{"formula": "C15 EuPt2", "case": "(111) surface, top layer half a layer of Pt, then Eu", "xc": "r²SCAN", "Pt surface-atom displacement along the outward normal, referenced to the slab center [Å]": -0.11}
{"formula": "PtIn6Ga2O8", "sg": "Fm-3m", "case": "(111) surface, ending in 3 O over In3Ga", "xc": "r²SCAN", "O surface-atom displacement along the outward normal, referenced to the slab center [Å]": -0.06}